DFT results

| Compound | Symmetry | System | Method | Remark | Result |
|---|---|---|---|---|---|
| Rh | Fm$\bar{3}$m, cubic | free-standing 1.1 nm thick (111) film, [10$\bar{1}$] transport, 5 ML slab, 300 K | PBEsol + non-self-consistent spin-orbit coupling on rescaled r2SCAN geometries | not checked against measurements; functionals differ widely on its moments | ballistic-limit G/W 26.3 G₀/nm; specific ballistic conductance G$_{b}$/A 1.86 ×10¹⁵ S/m²; (G$_{bal}$/A)/(G$_{bal}$/A)_bulk 0.817; conductivity ratio σ/σ$_{bulk}$ assuming equal, constant relaxation times 0.650 |
| pyrrole adsorbed on TiN(111), with a full layer of O in the places of the next N, and H on one O in three | - | 1.08 intact molecules per nm² | r2SCAN+rVV10 | an idealized termination | sum of the net atomic Bader charges over the adsorbate 0.03 e; work function shift upon adsorption 0.35 eV |
| thermal ALD of Mo on Mo(110) from MoHCp(CO)3, then HCHO | - | doses: 10 Pa for 2 s then 100 Pa for 10 s, with 5 s purges | a mean-field microkinetic model on RPBE//rev-vdW-DF2 (worse than guessing on published processes) | this model missed its lab check; the model has no sink for the precursor's carbon, so any that stays limits growth; saturation is unsure, as dense layers rebuild the surface; no growth of Mo, with solid C favoured; that may be false, as this functional puts deposition too far uphill; the precursor alone deposits more if its residues can form a compound | net Mo GPC at 300 °C 0.00 atoms/nm² |
| polar orthorhombic (Pca21) Hf0.5Zr0.5O2 with Y on 6.25% of the cation sites and compensating vacancies on 1.56% of the O sites | - | (111) film at -2% biaxial strain, one quasi-random Hf15Zr15Y2O63 cell, uniform polarization reversal through the tetragonal structure | HSE06 on r2SCAN+rVV10 geometries | - | theoretical band-gap energy (at the transition state) 5.26 eV |
| *SiClF → *SiCl + *F on NiSi$_{2}$(111) (Si-terminated) | - | - | RPBE//rev-vdW-DF2 | - | activation barrier relative to the adsorbed reactant 0.68 eV |
| isolated neutral Fe–Ga atom pair | - | lowest electronic state found, relative to the separated-atom limit | scalar-relativistic CCSD(T) | not checked against measurements | energy relative to the separated atoms at R = 1 Å 94.40 eV; energy relative to the separated atoms at R = 1.2 Å 37.79 eV; energy relative to the separated atoms at R = 1.3 Å 23.97 eV; energy relative to the separated atoms at R = 1.4 Å 15.23 eV; energy relative to the separated atoms at R = 1.5 Å 9.649 eV; energy relative to the separated atoms at R = 1.8 Å 1.879 eV |
| elementary step CCHCH$_{2}$CCCHC* + * → CHCCCH$_{2}$CHC* + C* on Ir(111) | - | - | harmonic transition-state theory on r2SCAN+rVV10//rev-vdW-DF2 | the same calculation in rev-vdW-DF2 missed its lab check on barriers | decadic logarithm of the forward rate coefficient in s⁻¹ at 200 °C -2.3; decadic logarithm of the forward rate coefficient in s⁻¹ at 300 °C 0.4; decadic logarithm of the forward rate coefficient in s⁻¹ at 400 °C 2.4; log10 k$_{b}$ (s⁻¹ per site, unit coverages) at 300 °C 0.0 |
| a-InZnO (In:Zn = 1:5) | - | Zn atom (bonded to 4 O; 3.19 Å from the defect) at an O vacancy (charge +2; the missing O was bonded to 4 Zn; nearest metals Zn at 2.0 Å, Zn at 2.4 Å, Zn at 2.4 Å, Zn at 2.5 Å and Zn at 3.2 Å) | r²SCAN | not checked against measurements; a learned potential made the glass; includes a lasting rearrangement of the glass; without the cell's charged background, about 0.2 eV higher per unit of positive charge; with the core hole its sign may differ | ΔE$_{B}$(Zn 1s, initial state) with respect to the pristine-film Zn average 0.10 eV; initial-state contribution to the Zn 1s binding energy shift, referenced to the same atom with no defect present 0.21 eV |
| Os2Al3 | I4/mmm | - | r²SCAN | not checked against measurements; uses lower magnetic states in which it wasn't relaxed | Schottky defect formation energy per formula unit, non-interacting defects 11.31 eV; energy to form two complementary antisites, unbound and far apart 2.67 eV; Os Frenkel pair formation energy for well-separated defects 9.04 eV; Al Frenkel pair formation energy for well-separated defects 7.79 eV |
| SiCl$_{3}$ adsorbed on the ScSi (010) face terminated by scandium and silicon (c axis shortest, b axis longest) | - | - | rev-vdW-DF2 | the program warned about an electronic state; some starts fell apart, so it may be short-lived | shortest interfacial Si–Sc bond, adsorbate Si to surface Sc 2.70 Å; shortest interfacial Cl–Sc bond, adsorbate Cl to surface Sc 2.60 Å; longest Cl-Si bond length in the adsorbate 2.48 Å |
| tetragonal (P42/nmc) Hf0.75Zr0.25O2 | - | stress-free, one quasi-random Hf24Zr8O64 cell | HSE06 on r2SCAN+rVV10 geometries | not checked against measurements | highest occupied energy level vs. that of the polar Pca2_1 polymorph, aligned on the anions -0.19 eV; conduction band edge relative to that of the polar Pca21 phase, with levels aligned at the anions 0.11 eV |
| the gas-phase ion-pair formation e⁻ + ZnH(hmds) → Zn(hmds)⁺ + H⁻ + e⁻ | - | hmds: bis(trimethylsilyl)amido | ωB97M-V//ωB97X-D3(BJ) | not checked against measurements | E$_{th}$ (thermochemical, 0 K) 10.06 eV |